Simulation summary

parkerite-type Pd3Bi2Se2, spin-restricted / r2SCAN+rVV10 / formation energy -0.4 eV/atom
MgZr2N3 (Immm) / r2SCAN / formation energy -1.7 eV/atom
CoZn2 (I41/amd) / r2SCAN / formation energy 0.0 eV/atom
Ho5S7 (C2/m) / PBEsol / formation energy -2.1 eV/atom
Rh3Sn4 (C2/m) / r2SCAN / formation energy -0.4 eV/atom
Nb4V2Si5 (Ibam) / r2SCAN / formation energy -0.7 eV/atom
BaPd2Al5 (P4mm) / r2SCAN / formation energy -0.5 eV/atom
ZnSbO3 (R3) / r2SCAN / formation energy -1.4 eV/atom